DFT results

antifluorite Na2Se by PBE (remark: doubtful: it includes the strain energy of another functional's geometry) => formation energy per atom -1.1 eV/atom; vs measured: formation enthalpy -341.4 kJ/mol (298 K)
InGaAlP3 (Imm2, #44), (001)-plane biaxial strain: +3%, cell clamped out of plane by revPBE => electron effective mass 0.09 m_0
Zn2NI (P3m1, #156) by PBE+D3(BJ) => lattice constant a 3.617 Å, length of lattice vector c 6.896 Å, mass per unit volume 5.775 g/cm3, mean nearest-neighbour distance 2.145 Å
MoH (P4_2/mmc, #131), cell parameters taken from TiH by PBEsol => density of states N(E) averaged over approximately EF ± 0.2 eV 0.671 states/eV per atom, average electron speed at the Fermi level 4.293 10⁵ m/s